Computed values

Zr8Os13Si3 (No. 164); r²SCAN; B_0: 252 GPa
TiTa3Ni2 (No. 42); r²SCAN; B_0: 211 GPa
BaMg2Cl6 (P-31m); r²SCAN; B_0: 33 GPa
Ba4Sb2Te (Cc); r2SCAN+rVV10; B_0: 31 GPa
MnRhTe (F-43m); r²SCAN; B_0: 115 GPa
KCaLaF6 (No. 63); r²SCAN; B_0: 70 GPa
TiB3O6 (No. 176); r²SCAN; B_0: 27 GPa
Sr2SF2 (No. 164); r2SCAN+rVV10; B_0: 64 GPa
Sc3Hf2B4N3 (No. 194); r²SCAN; B_0: 229 GPa
ScC (No. 62); r²SCAN; B_0: 162 GPa
InWO3 (No. 221); r²SCAN; B_0: 220 GPa
Gd10Lu3Sc3O24 (No. 148); r²SCAN; B_0: 152 GPa